When the titanium oxide Ti4O5 (space group I4/m, No. 87) (under biaxial strain of -1% in the (001) plane) is calculated with HSE, the V/N is 10 Å³/atom.
We ran vdW-DF3-opt2 on C4N5Se3 (space group P-1, No. 2) (pressurized to 4.5 GPa) and found that its V/N is 12 Å³/atom.